First-principles data

Task: estimate the PBEsol+DMFT result for Ta2CrRu3 in R-3m.
Answer: computed band gap Eg 0.00 eV

Q: What does r2SCAN give for the neutral point defect V_Zn (next to 1 S) in HgZn4STe4 in Cm (30-atom cell, from the pure elements) (remark: doubtful)?
A: The defect formation enthalpy ΔHf is 2.74 eV.

Q: What does LDA (VWN) give for D022 NbPd3 in I4/mmm?
A: The density of electronic states g(E) within roughly 0.4 eV on either side of the Fermi level is 0.514 states/eV per atom.

Task: estimate the r2SCAN result for the neutral point defect Sn_Ca (site 1 of 4) in Ca7Sn2GeN2 in Cmmm (24-atom cell).
Answer: average nearest-neighbor outward relaxation at the defect site 0.099 Å and greatest distance moved by any host atom 0.267 Å

Q: What does r2SCAN give for a neutral Cu vacancy (6-fold site) in AuCu2 in P63/mmc (36-atom cell, Cu-rich)?
A: The defect formation enthalpy ΔHf is 0.36 eV.

Q: What does rev-vdW-DF2 give for the point defect Rb_Sr in B1 strontium oxide (1 in 16)?
A: The net magnetic moment of the simulation cell (spin only) is 0.998 μ_B and the largest on-site spin moment is 0.119 μ_B.

Q: What does HISS give for an atomically thin sheet of LiTlCl4 in C2/m (2 layers)?
A: The computed band gap Eg is 4.03 eV.

Task: estimate the HSE06 result for AgAlSe2 (silver aluminum selenide) in P-4m2.
Answer: cell parameter a 3.941 Å, lattice constant c 6.359 Å, calculated density 4.923 g cm⁻³, mean distance to the closest neighbouring atom 2.474 Å and average distance from Se to its 4 nearest neighbors 2.536 Å
Experiment gives AgAlSe2 (chalcopyrite, I-42d) a density of 5.07 g/cm³ (X-ray).

Q: What does GAM give for the (11-20) face of CsLaTe2 in R-3m (11.7 Å film)?
A: The electron affinity is 2.93 eV.

Task: estimate the r2SCAN result for the neutral point defect V_Cd (next to 1 Se and 3 Te) in Cd3Hg2SeTe4 in R3m (40-atom cell).
Answer: average nearest-neighbor outward relaxation at the defect site -0.234 Å and greatest distance moved by any host atom 0.242 Å

Task: estimate the r2SCAN result for RbIrTe2 in R-3m.
Answer: formation enthalpy -0.63 eV atom⁻¹

Q: What does LDA give for the (11-20) surface of Ir2Rh7 in P-31m (4.6 Å film) (remark: doubtful)?
A: The density of electronic states g(E) within roughly 0.2 eV on either side of the Fermi level is 1.643 states/eV per atom.

Task: estimate the PBEsol result for the (001) face of NbPt2Pd6 in C2/m (11.8 Å film).
Answer: γ_surf 1.82 J/m2

Q: What does r2SCAN give for the point defect Cd_Zn in YIrZn in P31m (1 in 9)?
A: The cell parameter a is 7.128 Å, the lattice constant c is 3.914 Å, the average distance from the dopant site to its 12 nearest neighbors is 3.030 Å and the lattice volume change on a per-atom basis is 1.196 %.

Task: estimate the CAM-B3LYP result for BaSr11Ti2O16 in Pmmm.
Answer: computed largest energy gap near the Fermi level 7.292 eV and computed HOMO-LUMO gap 7.292 eV

Task: estimate the PET-OMat-S (machine-learned potential) result for Ti4IrCo in P4/mmm.
Answer: lowest q = 0 optical phonon frequency ν_opt (minus sign if imaginary) 109.0 cm^-1

Task: estimate the optB86b-vdW result for a sheet of ZrSeTe in P63mc (5 layers).
Answer: density of electronic states g(E) within roughly 0.2 eV on either side of the Fermi level 0.242 states/eV per atom

Q: What does SevenNet-l3i5 (machine-learned potential) give for TaRh2Al in I4/mmm (remark: without LO-TO splitting)?
A: The highest-frequency Γ mode without LO–TO splitting is 277 cm^-1.

Task: estimate the PBEsol result for FeBi2F8 in C2/m.
Answer: lowest q = 0 optical phonon frequency ν_opt (minus sign if imaginary) 71.74 cm^-1

Q: What does LDA give for the point defect Bi_Se (site 2 of 2) in RbSe in P31m (1 in 18) (remark: doubtful: it includes the strain energy of another functional's geometry)?
A: The substitutional energy is 1.90 eV.

Task: estimate the PBEsol result for Ba2RuSnO6 in Fm-3m.
Answer: cell parameter a 8.115 Å

Q: What does r²SCAN+D3(BJ) give for an atomically thin sheet of PdNb2S6 in C2/m (2 layers)?
A: The mean distance to the closest neighbouring atom is 2.398 Å, the distance between the outermost atomic planes is 9.470 Å and the mean interlayer distance is 5.848 Å.

Q: What does vdW-DF-cx give for the (010) face of ZnSnPSb in Cc (12.7 Å film) (remark: doubtful: it includes the strain energy of another functional's geometry)?
A: The γ_surf is 0.69 J/m2.

Task: estimate the rev-vdW-DF2 result for the neutral point defect V_Ti in HfTiP in P31m (27-atom cell, from the pure elements) (remark: doubtful: it includes the strain energy of another functional's geometry).
Answer: defect formation enthalpy ΔHf 1.59 eV